Calculated properties

r2SCAN gives a substitutional Li impurity (Li_C) in C (Fd-3m, No. 227) (neutral defect with 3 unpaired electrons) a distance from Li to C (the nearest C) of 1.73 Å and a distance from Li to C (the 2nd to 4th nearest C) of 1.78 Å.